Simulation summary

formula	symmetry	theory	result
LaYPd$_5$Ge$_2$	No. 123	r2SCAN	number of electrons in occupied 4d states per Pd atom 9.3; occupied Pd 4d band centre relative to E$_F$ -3.30 eV; number of electrons in occupied 4s states per Ge atom 1.3; occupied Ge 4s band centre relative to E$_F$ -9.56 eV; number of electrons in occupied 4p states per Ge atom 3.0; occupied Ge 4p band centre relative to E$_F$ -3.57 eV
Zr$_2$TiSe$_4$	No. 12	r2SCAN	elastic tensor component C$_{44}$ 53.4 GPa; elastic tensor component C$_{55}$ 49.0 GPa; elastic tensor component C$_{66}$ 47.0 GPa; elastic tensor component C$_{15}$ -14.3 GPa; elastic tensor component C$_{25}$ 13.2 GPa; elastic tensor component C$_{35}$ 15.3 GPa